{"compound": "monoclinic Lu₆In₅BO₁₈", "space_group": "Cm, No. 8", "method": "r2SCANh", "computed least direct gap [eV]": 2.83, "computed band gap with spin-orbit coupling [eV]": 2.45, "density [g/cm³]": 8.26, "energy above competing phases [meV/atom]": 122}
{"compound": "trigonal cesium hexafluorohafnate (Cs₂HfF₆)", "space_group": "P3̄m1, No. 164", "method": "r2SCAN+rVV10", "bulk modulus [GPa]": 30}
{"compound": "orthorhombic Ca₄Ag₃Zn(111) slab", "space_group": "Pmm2, No. 25", "method": "r²SCAN", "surface energy [J/m2]": 0.65}
{"compound": "V2CrRe", "space_group": "Fm-3m", "system": "(111) surface", "method": "r²SCAN", "surface energy [J/m2]": 3.18}
{"compound": "rhombohedral Ca₂Pd₃Cu(0001) slab", "space_group": "R3̄m, No. 166", "method": "r²SCAN", "surface energy [J/m2]": 1.19}
{"compound": "cubic PaB₁₂(100) slab", "space_group": "Fm3̄m, No. 225", "method": "r2SCAN+rVV10", "surface energy [J/m2]": 3.35}
{"compound": "BaLaGa3O7", "space_group": "Cmm2", "method": "DD-r2SCANH with spin-orbit coupling", "excess of the least direct gap over the band gap by DD-r2SCANH [eV]": 0.00}
{"compound": "Ca5Ni17Ge8", "space_group": "Amm2", "system": "(011) surface, no spin", "method": "r²SCAN", "surface energy [J/m2]": 1.20}
{"compound": "hexagonal Zr₃₆VGe₁₇N₁₈", "space_group": "P6̄m2, No. 187", "method": "r²SCAN", "remark": "the magnetic order is undecided", "largest atomic moment [μB]": 2.18, "magnetisation [T]": 0.03, "size of the spin polarisation at Fermi level [%]": 0.00, "lead of parallel spins over the best other order [meV per magnetic atom]": 3}
{"compound": "cubic ScNi", "space_group": "Pm3̄m, No. 221", "method": "r²SCAN", "density [g/cm³]": 5.53, "energy above competing phases [meV/atom]": -47, "cohesive energy [eV/atom]": 4.79, "states at Fermi level [per eV per atom]": 0.65}
{"compound": "cubic NaLi₂Sb(111) slab", "space_group": "Fm3̄m, No. 225", "method": "r2SCAN+rVV10", "remark": "may be polar", "surface energy [J/m2]": 0.76}
{"compound": "Mg3Sc4O9", "space_group": "R3", "method": "r²SCAN", "volume [Å³/atom]": 11.4}